DFT results

- hydrogenated amorphous silicon carbide (SiC:H) with 42% H (modelled as Si40C44H60), reaction Si-CH3 + H2S → Si-SH + CH4 of one molecule with one Si-CH3 bond, at one 1.89 Å bond picked for a low product, with the attacked Si bonded to 4 C, and the leaving C to 3 H and 1 Si at angles of 104°, 109° and 122° to the bond: transition-state theory on r2SCAN+rVV10 (remark: not checked against measurements; the glass is a bond-switching model; the highest of 2 saddles; no tunnelling or back reaction) lg A at 25 °C (prefactor A in s⁻¹, incl. ZPVE contribution) 13.5, log10 rate coefficient (s⁻¹, molecule already at the bond, 400 °C) -2.3, reaction rate per bond at 400 °C in equilibrium with a gas reservoir at 1 bar (log10 of the value in s⁻¹) -9.7, lg A at 400 °C (prefactor A in s⁻¹, incl. ZPVE contribution) 12.8, log10 rate coefficient (s⁻¹, molecule already at the bond, 900 °C) 3.9, reaction rate per bond at 900 °C in equilibrium with a gas reservoir at 1 bar (log10 of the value in s⁻¹) -3.1